CoPt3 (C2/m); r²SCAN+SOC; Co orbital moment for magnetization along [−0.06 0 1]: 0.070 μ_B; Co orbital moment for magnetization along the b axis: 0.041 μ_B
K2LiCrCl6 (P-3m1); r²SCAN+SOC; orbital magnetic moment of chromium with spins along [110]: -0.015 μ_B; orbital magnetic moment of chromium with spins along [1 −1 0]: -0.015 μ_B
Y2FeAu (P4/mmm); r²SCAN+SOC; Y orbital moment for magnetization along the c axis: -0.006 μ_B; Y orbital moment for magnetization along the a axis: 0.002 μ_B
NiAs-type CrSe (P63/mmc); r²SCAN+SOC; Cr orbital moment for magnetization along the c axis: -0.003 μ_B; Se orbital moment for magnetization along the c axis: 0.008 μ_B; Cr orbital moment for magnetization along the a axis: -0.003 μ_B; Se orbital moment for magnetization along the a axis: 0.007 μ_B
Mn3Fe (Immm); r²SCAN+SOC; Fe orbital moment for magnetization along the a axis: 0.029 μ_B
KMnCl3 (P4/mbm); r²SCAN+SOC; Mn orbital moment for magnetization along the c axis: 0.005 μ_B; Mn orbital moment for magnetization along the a axis: 0.005 μ_B
Ti5FeIr4 (P4/mmm); r²SCAN+SOC; Fe orbital moment for magnetization along the c axis: 0.028 μ_B; Fe orbital moment for magnetization along the a axis: 0.026 μ_B
FePd2 (I4/mmm); r²SCAN+SOC; Fe orbital moment for magnetization along the c axis: 0.048 μ_B; Pd orbital moment for magnetization along the c axis: 0.038 μ_B; Fe orbital moment for magnetization along the a axis: 0.039 μ_B; Pd orbital moment for magnetization along the a axis: 0.038 μ_B
V2NiPd6 (Fmmm); r²SCAN+SOC; V orbital moment for magnetization along the a axis: 0.022 μ_B; Ni orbital moment for magnetization along the a axis: 0.048 μ_B
LaCrSi3 (P63/mmc); r²SCAN+SOC; La orbital moment for magnetization along the c axis: -0.007 μ_B; Cr orbital moment for magnetization along the c axis: 0.002 μ_B; Cr orbital moment for magnetization along the a axis: 0.004 μ_B
RuTa2O7F (Cmmm); r²SCAN+SOC; Ru orbital moment for magnetization along the c axis: -0.023 μ_B; Ru orbital moment for magnetization along the a axis: -0.019 μ_B
MnBr2 (R-3m); r²SCAN+SOC; Mn orbital moment for magnetization along the c axis: 0.012 μ_B; Br orbital moment for magnetization along the c axis: 0.002 μ_B; Mn orbital moment for magnetization along the a axis: 0.012 μ_B; Br orbital moment for magnetization along the a axis: 0.003 μ_B